crystal, case, method, remark, shift of the vacuum level by the adsorbate (relative to the adsorbate-free surface) [eV]
α-cristobalite SiO2(101) with 4.9 single silanols per nm², "intact adsorbed SiMe2(OMe)2, coverage 0.61 per nm²", r2SCAN on r2SCAN+rVV10 geometries, -, -0.62
adsorbate-free Ge(100) with buckled Ge-Ge dimers in a p(2×2) arrangement, "intact adsorbed H2S, adsorption density 0.78 nm⁻²", r2SCAN on r2SCAN+rVV10 geometries, -, -0.36
OH-terminated amorphous HfO2 (6.7 OH nm⁻²), "reacted WCl6 (split into Cl5W (on Hf and O) and Cl (on Hf)), adsorption density 0.84 nm⁻²", r2SCAN on r2SCAN+rVV10 geometries, "one small patch, and a learned potential made the glass; other products may be lower", 0.92